First-principles data

[r2SCAN] Eu2MgZnAl6 (C222): V/N = 21.4 Å³/atom
[MACE-MPA-0 (machine-learned potential)] orthorhombic AlBiO4 (#65): V/N = 11.8 Å³/atom
[PBEsol] tetragonal HfMn4As2 (#136): V/N = 12.9 Å³/atom
[rVV10] Sn4Se3STe4 (Cm): V/N = 31.5 Å³/atom
[SevenNet-l3i5+D3(BJ) (machine-learned potential)] monoclinic CdSbI (#11) (remark: doubtful: it relaxed to a cell whose proportions differ from the given one's by over 8%): V/N = 35.6 Å³/atom
[r2SCAN] monoclinic Sr2Bi2O4BrCl (#6): V/N = 22.7 Å³/atom
[MACE-MPA-0+D3(BJ) (machine-learned potential)] orthorhombic Cd4SiGeSe8 (#38): V/N = 27.7 Å³/atom
[r2SCAN] trigonal HfV3In2C2 (#156): V/N = 14.3 Å³/atom
[WC] monoclinic MgZn2Se2Te (#8): V/N = 25.5 Å³/atom
[PBEsol] tetragonal YTe2 (#129): V/N = 28.0 Å³/atom
[r2SCAN] Hf2C (Fd-3m): V/N = 16.5 Å³/atom
[rVV10] Pt2Se3Te (P1): V/N = 23.0 Å³/atom
[PET-OMat-S (machine-learned potential)] monoclinic Ba4Co3NiGa8 (#8): V/N = 22.5 Å³/atom
[PBEsol] hexagonal Zr3NiIrPdAl3 (#174): V/N = 16.7 Å³/atom
[SOGGA] hexagonal Sc2Co3In (#194): V/N = 14.9 Å³/atom
[r2SCAN] rhombohedral Ti3CuAg2S8 (#166): V/N = 19.4 Å³/atom
[r2SCAN] monoclinic Zr6B2CS3 (#12): V/N = 16.2 Å³/atom
[MACE-MPA-0 (machine-learned potential)] tetragonal Ca4Mg5Sc (#123): V/N = 29.3 Å³/atom
[HSE06] orthorhombic aluminum monoxide (#71): V/N = 12.5 Å³/atom
[MACE-MPA-0 (machine-learned potential)] Cs2OsO2Cl4 (I4/mmm): V/N = 32.1 Å³/atom
[PBEsol] IrCo3Ni (Cm): V/N = 11.4 Å³/atom
[SevenNet-0 (machine-learned potential)] RbVCl6 (Imm2): V/N = 32.1 Å³/atom
[HSE06] orthorhombic copper cadmium tin sulfide (#42): V/N = 21.5 Å³/atom
[PBEsol] Sn2GeSi4C3 (Cm): V/N = 15.3 Å³/atom
[r2SCAN] orthorhombic Ti4Pt2SiGe3 (#38): V/N = 15.5 Å³/atom
[HSE06] orthorhombic Sc5AgSe4S4 (#44): V/N = 23.6 Å³/atom
[PBEsol] rhombohedral BaSrNCl (#160): V/N = 24.4 Å³/atom
[PET-OMat-S (machine-learned potential)] orthorhombic CoAl2TeO8 (#65): V/N = 9.7 Å³/atom
[SevenNet-0 (machine-learned potential)] orthorhombic LaCuRuGe2 (#22): V/N = 18.8 Å³/atom
[PBEsol] rhombohedral RbLi2InCl6 (#148): V/N = 27.3 Å³/atom
[SevenNet-l3i5 (machine-learned potential)] Cr3MoC2 (Fmm2): V/N = 9.7 Å³/atom
[r2SCAN] tetragonal Sr2HgPd4Sb3 (#115): V/N = 23.3 Å³/atom